lone copper adatom at an A step on Cu(111) whose edge has indium in every second site by transition-state theory on RPBE with r2SCAN+rVV10's prefactor (remark: the same calculation in r2SCAN+rVV10 missed its lab check on barriers; the adatom is metastable, as it's lower once it enters or rearranges the surface; the added element's arrangement is assumed) => Γ_edge per path for hops along the step foot at 25 °C 1.2e+08 s⁻¹, Γ_edge per path for hops along the step foot at 100 °C 9.5e+08 s⁻¹, Γ_edge per path for hops along the step foot at 250 °C 9.8e+09 s⁻¹, Γ_edge per path for hops along the step foot at 400 °C 3.6e+10 s⁻¹
single Rh adatom at a B-type step on Rh(111) with Ti in every other edge site by transition-state theory on r2SCAN+rVV10 with PBEsol's prefactor (remark: this method missed its lab check on barriers; the adatom is metastable, as it's lower once it enters or rearranges the surface; the slab's magnetism may be an artefact; the added element's arrangement is assumed) => Γ_edge per path for hops along the step foot at 25 °C 250 s⁻¹, Γ_edge per path for hops along the step foot at 100 °C 23000 s⁻¹, Γ_edge per path for hops along the step foot at 250 °C 4e+06 s⁻¹, Γ_edge per path for hops along the step foot at 400 °C 6.9e+07 s⁻¹